Calculated properties

compound & symmetry & case & method & heat of formation [eV/atom] \\
\hline
SrCaAg2AsP & P-3m1 & 2 + 2 superlattice & DFT-LDA & -0.85 \\
Co3Ni & P4/mmm & - & MACE-MPA-0 (machine-learned potential) & 0.01 \\
ζ-Nb4C3 & - & - & DFT-LDA & -0.63 \\
RbCsKCu3P2 & R3m & 1 + 1 superlattice & HSE & -0.37 \\